First-principles data

ScHf₂ZrN₄ (scandium hafnium zirconium nitride) (space group P2/m), neutral Zr vacancy, 32-atom cell, μi = μi(pure element); DFT-HSE06 (remark: doubtful: it includes the strain energy of another functional's geometry); formation energy E_f: 2.7 eV
Mg₂Cd₂Zn₃O₇ (magnesium cadmium zinc oxide) (space group R3m), neutral Zn-on-Mg antisite (site 2 of 2), 42-atom cell, μi = μi(pure element); DFT (LDA) (remark: doubtful: it includes the strain energy of another functional's geometry); formation energy E_f: 2.3 eV